Simulation summary

Within r2SCAN meta-GGA, Sr3Ni4Cu2P6 (Immm, #71) is found to have an elastic tensor component C11 of 195 GPa, an elastic tensor component C12 of 60.0 GPa, an elastic tensor component C13 of 31.5 GPa, an elastic tensor component C22 of 97.6 GPa, an elastic tensor component C23 of 62.2 GPa and an elastic tensor component C33 of 186 GPa.